With RPBE, we obtain for the (0001) surface of ilmenite CdTiO3 (R-3) an adsorption energy of H by RPBE of 0.11 eV.
Calculations on Ba4Pt3O9 (P1) with DFT-HSE06 yield a volume of 15.8 Å³/atom.
Calculations on MgCdZn2Te4 (I-42m, no. 121) with DFT-HSE06 yield a theoretical band gap of 2.15 eV.
With DFT-r2SCAN, we obtain for a (30-1)-oriented surface of HfTa3N6 (P2_1/m, no. 11) a surface energy of 1.09 J/m2.
With derived from a search for surface states (r²SCAN), we obtain for B3 MgTe a share of the crystal's semilocal gap that the face keeps of 100 %.
With an optimally tuned hybrid (PBE-based), we obtain for Ag3CuCl4 (Pmn2_1, no. 31) a tuned share of exact exchange at short range of 32.0 % and a spread of the Wannier function that it's tuned on of 3.05 Å².
Calculations on La6Ir3Ag (P2_1/m, no. 11) with r²SCAN+rVV10 yield a bulk modulus of 55 GPa.
Calculations on phosphorus replacing selenium (PSe) in MgZn3Se4 (I-42m, no. 121) with the study of a defect in DD-RSH-CAM (with r²SCAN's lattice and size correction) yield a defect's donor level by DD-RSH-CAM, below the conduction-band bottom of 2.59 eV, a defect's acceptor level by DD-RSH-CAM, above the valence-band top of 1.16 eV and a defect's deepest level by DD-RSH-CAM, from the nearer band edge of 1.16 eV.
Calculations on a (112)-oriented surface of Cu2CdSnTe4 (I-4, no. 82) with RPBE yield an adsorption energy of H by RPBE of -0.23 eV, an adsorption energy of OOH by RPBE of 3.853 eV and an adsorption energy of H less that of OOH by RPBE of -4.08 eV.
With DFT-r2SCAN, we obtain for MgBeSi2P4 (I-4, no. 82) a density of 2.36 g/cm³, an energy above competing phases of 54 meV/atom and a cohesive energy of 3.98 eV/atom.
With DFT-r2SCAN, we obtain for Nb2W3Mo2 (R-3m, no. 166) a bulk modulus of 265 GPa.
With r²SCAN+rVV10, we obtain for Sn5Se6 (R-3m, no. 166) a theoretical band gap of 0.00 eV.
With r²SCAN+rVV10, we obtain for Ag2CdSnTe4 (I-4, no. 82) (elements: metals) an energy of the cheapest swap of two unlike atoms of 0.17 eV.
With DFT-r2SCAN, we obtain for La5Cu4As4O4Cl2 (I4/mmm, no. 139) a volume of 18.6 Å³/atom.
With DFT-r2SCAN, we obtain for Mn4C (Pm-3m, no. 221) a net moment of 1.10 μB/atom.
With DFT-r2SCAN, we obtain for TbMn4Si2 (Cmmm, no. 65) a mean energy of a set of vacancies of 1.95 eV.
With the RPA on the rivals' mixture (on r²SCAN's orbitals), we obtain for BiScS3 (Pnma, no. 62) an energy above the rivals' mixture by the RPA of 9 meV per atom.
With DFT-r2SCAN, we obtain for La2ZnFeO6 (C2/m, no. 12) a shear modulus of 59 GPa and a Young's modulus of 158 GPa.
Calculations on a (114)-oriented surface of LaPd2Cu (I4/mmm, no. 139) with DFT-r2SCAN yield a surface energy of 0.76 J/m2.
With DFT-HSE06, we obtain for Na7Sr8Mn8PdH48 (P1) a density of 2.94 g/cm³ and an energy above competing phases of 36 meV/atom.
With DFT-r2SCAN, we obtain for a neutral O vacancy in BaGe2O5 (Cmce) (O-rich) a defect formation energy of 3.15 eV.
Calculations on ErPdIn (P-62m, no. 189) with DFT-r2SCAN yield a volume of 21.2 Å³/atom.
Calculations on Cd2SiTe4 (I-42m) with G0W0 with spin-orbit coupling yield a theoretical band gap of 2.40 eV.
With r²SCAN+rVV10, we obtain for a (11-20)-oriented surface of CdGaSbS (R3m, no. 160) a semilocal electron affinity of 4.35 eV and a semilocal ionisation energy of 4.87 eV.
With DFT-r2SCAN, we obtain for a (111)-oriented surface of Rb(O2)3 (C2/c, no. 15) (remark: perhaps lowered by a distortion) a surface energy of 0.14 J/m2.
Calculations on a (310)-oriented surface of Hf3C2O (C2/m, no. 12) with r²SCAN+rVV10 yield a surface energy of 2.10 J/m2.
With r²SCAN+U, we obtain for the (10-2) surface of Sr15ZnCo8Nb8O48 (P1) (no spin) a surface energy of 1.51 J/m2.
Calculations on AlTiN2 (R-3m) with DFT-r2SCAN yield a density of 4.79 g/cm³, an energy above competing phases of 216 meV/atom, a cohesive energy of 6.03 eV/atom and a states at Fermi level of 0.32 per eV per atom.
With DFT-HSE06, we obtain for FeAl31Bi16P16 (C2, no. 5) a theoretical band gap of 0.87 eV.
Calculations on SbSiTe3 (R-3, no. 148) with r²SCAN+rVV10 yield a step in the vacuum level across a free layer of 0.00 eV.
With DFT-r2SCAN, we obtain for PdAs2 (Pa-3, no. 205) a bulk modulus of 122 GPa.
With r²SCAN, against HSE06's band edges, we obtain for interstitial H in Be2Sn2AsP3 (C2) a defect's donor level, below the conduction-band bottom of 0.44 eV, a defect's deepest level, from the nearer band edge of 0.44 eV, a defect's acceptor level, above the valence-band top of 1.04 eV and a formation energy of interstitial H⁺ at the valence-band top of 1.05 eV.